MgCu3Al4Sn (space group I-4m2) was studied in r2SCAN, from the optical spectrum, where its intraband plasma energy ħω_p equals 6.63 eV.
Within PBE, from the optical spectrum, AlGaMg (space group No. 62) (wavelength: 633, thickness: 10) is found to have an intraband plasma energy ħω_p of 5.46 eV.
In$_2$PtBa (space group No. 63) was studied in r2SCAN, from the optical spectrum, where its intraband plasma energy ħω_p equals 3.78 eV.
In$_2$Cd (space group No. 139) was studied in r2SCAN, from the optical spectrum, where its intraband plasma energy ħω_p equals 10.20 eV.